## TiWAl6 (C2/m)
MACE-MPA-0 (machine-learned potential) results
wavenumber of the lowest-lying optical phonon at the Brillouin zone centre (negative if imaginary): 145.1 cm⁻¹

## ordered Sc0.25Al0.75N (P3m1), Cd atom occupying an Al lattice site (site 1 of 3), 1 in 12
PBEsol results
largest on-site spin moment: 0.209 μ_B

## Hf3SSe5, Te atom occupying a S lattice site in a sheet, 1 in 4
HSE06 results
calculated largest eigenvalue gap in the neighborhood of the Fermi level: 1.328 eV
calculated energy gap between occupied and unoccupied states: 1.328 eV

## HfSTe (P3m1), nanosheet, 3 layers
r2SCAN results
remark: doubtful
work function Φ: 4.80 eV

## In2LaO6Sc (R3)
LDA results
remark: doubtful: it includes the strain energy of another functional's geometry
energy relative to the composition-weighted average of In3ScO6 and La3ScO6 in their R3 forms: -4.114 meV/atom

## ordered Sb2Se0.5Te2.5 (P2/m), nanosheet, 2 layers
PBE+D3(BJ) results
conduction band minimum below the vacuum level: 4.34 eV

## pyrite-type germanium(IV) oxide, neutral O self-interstitial, 24-atom cell, O-rich
LAK results
remark: doubtful: it includes the strain energy of another functional's geometry
energy of formation: 4.79 eV

## gamma-aluminum trihydride, neutral interstitial Cu atom, 48-atom cell, H-rich
PBEsol results
remark: doubtful: it includes the strain energy of another functional's geometry
energy of formation: 2.14 eV

## PtSi2Zr(010) slab (Pmn21), 11.6 Å film
PBE results
work function Φ: 3.62 eV

## Ga6S2SeTe3, nanosheet
r2SCAN results
E_f: -0.52 eV per atom

## W2Mo5 (R-3m)
PBE results
D(E) averaged from about 0.2 eV below to about 0.2 eV above EF: 0.555 states/eV per atom

## ZrSe3 (zirconium triselenide) (P21/m), nanosheet, 1 layer
r2SCAN+rVV10 results
calculated lowest direct bandgap: 0.853 eV

## GaO6Sc3 (R3)
PBEsol results
volume: 11.1 A^3/atom

## C2SiW (P63mc), Bi atom occupying a Si lattice site, 25% Bi
PBE results
lattice constant a: 3.168 Å
unit-cell edge length c: 11.98 Å
average of the 4 shortest interatomic distances from the doping site: 2.523 Å
ΔV/V (per-atom volumes): 10.38 %

## Cd2O7Zn5 (R3m)
PBE results
bulk modulus K: 114 GPa

## beta-AlNi(110) slab, 4.1 Å film
EAM (force field) results
surface energy: 1.88 J m⁻²